Simulation summary

Measurements on SiC (phase not stated) find a formation enthalpy of -65.3 kJ/mol (298 K). Calculations on 36H-silicon carbide [P3m1, trigonal] with PBEsol yield a ΔEf of -0.3 eV per atom. Calculations on NbHf2Te6 [C2/m, monoclinic] with HSE06+D3(BJ) yield a ΔEf of -0.8 eV per atom. With PET-OMat-S (machine-learned potential), we obtain for In4CdPd [P4/mmm, tetragonal] a ΔEf of -0.2 eV per atom. With MACE-MPA-0 (machine-learned potential), we obtain for SnIrRuMg [F-43m, cubic] a ΔEf of -0.3 eV per atom. Calculations on Ga4MoVTi [I-4m2, tetragonal] with LDA+SOC yield a ΔEf of -0.3 eV per atom. With r2SCAN, we obtain for CuGeOS [P4/nmm] (remark: doubtful: it includes the strain energy of another functional's geometry) a ΔEf of -0.5 eV per atom. With OFR2, we obtain for Cd2AgCu3Si2Te8 [C2, monoclinic] (remark: doubtful: it includes the strain energy of another functional's geometry) a ΔEf of -0.2 eV per atom. With PBEsol, we obtain for ordered Hf0.75Ti0.25Fe2 [R3m, rhombohedral] (remark: doubtful) a ΔEf of -0.4 eV per atom. With LDA, we obtain for Ti2Ni2In [P4/mbm] a ΔEf of -0.5 eV per atom. Calculations on Ge6Se5Te [C2/m, monoclinic] with AM05 (remark: doubtful: it includes the strain energy of another functional's geometry) yield a ΔEf of -0.2 eV per atom. With MS-PBEl, we obtain for Al3HfC2N2 [C2/m, monoclinic] (remark: doubtful: it includes the strain energy of another functional's geometry) a ΔEf of -0.4 eV per atom. Calculations on Hf5N4 [I4/m, tetragonal] with PBEsol yield a ΔEf of -1.8 eV per atom. Calculations on Al5Ag2Ti [I4/mmm, tetragonal] with BEEF-vdW yield a ΔEf of -0.2 eV per atom. Calculations on ZnRu4Nb3 [R-3m, rhombohedral] with HSE06 yield a ΔEf of -0.5 eV per atom. With r2SCAN, we obtain for SnRhCuSe4 [Imma, orthorhombic] a ΔEf of -0.5 eV per atom. Calculations on CdCs2ClI3 [Immm, orthorhombic] with r2SCAN yield a ΔEf of -1.6 eV per atom. With r2SCAN+D3(BJ)-ATM, we obtain for CuBaAsF [P4/nmm, tetragonal] a ΔEf of -2.0 eV per atom. Calculations on TaScN2O [P4mm, tetragonal] with BEEF-vdW yield a ΔEf of -1.7 eV per atom. With LDA, we obtain for Bi2SSeTe [Pm, monoclinic] (remark: doubtful: it includes the strain energy of another functional's geometry) a ΔEf of -0.4 eV per atom. Calculations on Ga2Ni2Sr [Fddd, orthorhombic] with MACE-MPA-0 (machine-learned potential) yield a ΔEf of -0.4 eV per atom. With r2SCAN, we obtain for KLuTe4 [P4/nbm] a ΔEf of -1.0 eV per atom. With r2SCAN+D3(BJ), we obtain for NOFCl2 [P21/c, monoclinic] a ΔEf of -0.1 eV per atom. With r2SCAN, we obtain for Rb2NaNbO4 [I-42m] a ΔEf of -2.3 eV per atom. Calculations on MgMnPbF6 [P312, trigonal] with PBEsol yield a ΔEf of -2.7 eV per atom. Experiment gives Ca3Hg (Pnma) a formation enthalpy of -118 kJ/mol (298 K, Knudsen effusion mass spectrometry). Calculations on Ca3Hg [Cmcm] with MACE-MPA-0 (machine-learned potential) yield a ΔEf of -0.3 eV per atom. Calculations on Cs2SCl2Br4 [I4/mmm, tetragonal] with PET-MAD-S 1.6 (machine-learned potential) yield a ΔEf of -1.2 eV per atom. Calculations on NbAg [P4/mmm] with MACE-MPA-0 (machine-learned potential) yield a ΔEf of 0.2 eV per atom. Calculations on C22H15Br2O6P [P1, triclinic] with r2SCAN+D3(BJ) yield a ΔEf of -0.3 eV per atom. Calculations on KAgC2 [P42/mmc] with PET-MAD-S 1.6 (machine-learned potential) yield a ΔEf of 0.3 eV per atom. Calculations on BiGaTe2 [P-1, triclinic] with HSE06 (remark: doubtful: it includes the strain energy of another functional's geometry) yield a ΔEf of -0.1 eV per atom. With HSE06, we obtain for SrIrPd [Imma] a ΔEf of -0.5 eV per atom. Calculations on InCdAsTe [R3m, rhombohedral] with HSE06 yield a ΔEf of -0.4 eV per atom.